compound, symmetry, theory, result
Pd8Bi2Sb, "C2/m, No. 12", DFT (r2SCAN), 5s orbital population per Sb atom (occupied states) 1.6; band center ε_5s − E_F of occupied Sb states -10.30 eV; 5p orbital population per Sb atom (occupied states) 3.1; band center ε_5p − E_F of occupied Sb states -4.64 eV
C15H12N2OS, P-1, r²SCAN+rVV10, 2p orbital population per C atom (occupied states) 2.7; band center ε_2p − E_VBM of occupied C states -5.02 eV; 1s orbital population per H atom (occupied states) 0.7; band center ε_1s − E_VBM of occupied H states -5.89 eV; 2p orbital population per O atom (occupied states) 4.6; band center ε_2p − E_VBM of occupied O states -3.47 eV
Pd2GaAl2, "P-3m1, No. 164", DFT (r2SCAN), 3p orbital population per Al atom (occupied states) 2.1; band center ε_3p − E_F of occupied Al states -3.66 eV
Au4Bi3Sb, "Pm-3m, No. 221", r²SCAN+rVV10, 5d orbital population per Au atom (occupied states) 9.6; band center ε_5d − E_F of occupied Au states -4.76 eV; 6s orbital population per Bi atom (occupied states) 1.9; band center ε_6s − E_F of occupied Bi states -11.08 eV; 6p orbital population per Bi atom (occupied states) 3.2; band center ε_6p − E_F of occupied Bi states -3.39 eV
V3Mn, "Cmcm, No. 63", DFT (r2SCAN), 3d orbital population per V atom (occupied states) 4.0; band center ε_3d − E_F of occupied V states -1.45 eV; 3d orbital population per Mn atom (occupied states) 5.8; band center ε_3d − E_F of occupied Mn states -2.24 eV
ordered Cs1.5Rb0.5MgBr4, "P-3m1, No. 164", r²SCAN+rVV10, 5p orbital population per Cs atom (occupied states) 6.0; band center ε_5p − E_VBM of occupied Cs states -6.66 eV; 4p orbital population per Rb atom (occupied states) 6.0; band center ε_4p − E_VBM of occupied Rb states -8.95 eV; 4p orbital population per Br atom (occupied states) 5.8; band center ε_4p − E_VBM of occupied Br states -0.84 eV
NaCO2Cl, "C2/m, No. 12", DFT (r2SCAN), 2p orbital population per C atom (occupied states) 1.7; band center ε_2p − E_VBM of occupied C states -6.65 eV; 2p orbital population per O atom (occupied states) 4.5; band center ε_2p − E_VBM of occupied O states -5.21 eV; 3p orbital population per Cl atom (occupied states) 5.8; band center ε_3p − E_VBM of occupied Cl states -0.48 eV
VW2Mo5, "I4/mmm, No. 139", DFT (r2SCAN), 3d orbital population per V atom (occupied states) 3.8; band center ε_3d − E_F of occupied V states -1.92 eV; 5d orbital population per W atom (occupied states) 4.8; band center ε_5d − E_F of occupied W states -2.98 eV; 4d orbital population per Mo atom (occupied states) 5.2; band center ε_4d − E_F of occupied Mo states -2.83 eV
YSc2RhGa3Ge2, "Amm2, No. 38", DFT (r2SCAN), 4p orbital population per Ge atom (occupied states) 3.1; band center ε_4p − E_F of occupied Ge states -3.41 eV
RhPt14Sb, Cmmm, DFT (r2SCAN), 5p orbital population per Sb atom (occupied states) 3.1; band center ε_5p − E_F of occupied Sb states -5.60 eV
CrSb(PO4)2, "P2_1/m, No. 11", r²SCAN+U, 3p orbital population per P atom (occupied states) 1.1; band center ε_3p − E_VBM of occupied P states -5.62 eV; 2p orbital population per O atom (occupied states) 5.0; band center ε_2p − E_VBM of occupied O states -3.50 eV
Er3Os, "Pnma, No. 62", DFT (r2SCAN), 5d orbital population per Er atom (occupied states) 2.0; band center ε_5d − E_F of occupied Er states -1.89 eV; 5d orbital population per Os atom (occupied states) 7.3; band center ε_5d − E_F of occupied Os states -2.21 eV
SrBiO3, R-3c, DFT (r2SCAN), 6s orbital population per Bi atom (occupied states) 1.4; band center ε_6s − E_F of occupied Bi states -9.13 eV; 6p orbital population per Bi atom (occupied states) 1.2; band center ε_6p − E_F of occupied Bi states -5.20 eV; 2p orbital population per O atom (occupied states) 5.1; band center ε_2p − E_F of occupied O states -3.37 eV
SrRh2InGe, "P4/nmm, No. 129", DFT (r2SCAN), 4d orbital population per Rh atom (occupied states) 8.6; band center ε_4d − E_F of occupied Rh states -2.47 eV; 5s orbital population per In atom (occupied states) 1.2; band center ε_5s − E_F of occupied In states -6.03 eV; 5p orbital population per In atom (occupied states) 2.1; band center ε_5p − E_F of occupied In states -3.21 eV
AgRh(SO4)2, "C2/m, No. 12", DFT (r2SCAN), 4d orbital population per Ag atom (occupied states) 9.9; band center ε_4d − E_VBM of occupied Ag states -1.07 eV; 4d orbital population per Rh atom (occupied states) 7.3; band center ε_4d − E_VBM of occupied Rh states -2.32 eV; 3p orbital population per S atom (occupied states) 1.2; band center ε_3p − E_VBM of occupied S states -7.66 eV
C13H16AgBrN2, "P-1, No. 2", r²SCAN+rVV10, 1s orbital population per H atom (occupied states) 0.6; band center ε_1s − E_VBM of occupied H states -5.66 eV; 4p orbital population per Br atom (occupied states) 5.6; band center ε_4p − E_VBM of occupied Br states -1.74 eV